Computed values

Calculations on an O atom (bonded to 1 In, 1 Ga and 1 Zn; 3.90 Å from the defect) at interstitial H (charge -1; as a hydroxyl; nearest metals Zn at 2.6 Å, In at 2.6 Å, In at 2.7 Å, Ga at 3.0 Å and In at 3.4 Å) in a-InGaZnO₄ model prepared by cooling at 270 K/ps with DFT-r2SCAN (remark: such values missed their lab check; a learned potential made the glass; metals trap two of the electrons, and in HSE06 such forms are almost never as stable as charge +1) yield a quadrupole coupling C_Q of ¹⁷O of 5.04 MHz and a field-gradient asymmetry η of 0.38.